Computed values

With vdW-DF-cx, we obtain for ScBrCl2 (P1) (remark: doubtful: it includes the strain energy of another functional's geometry) a mixing energy relative to ScBr3 and ScCl3 in the R-3 structure of 2.779 meV/atom.
With HSE06+D3, we obtain for ScBr2Cl (P1) a mixing energy relative to ScBr3 and ScCl3 in the R-3 structure of 2.711 meV/atom.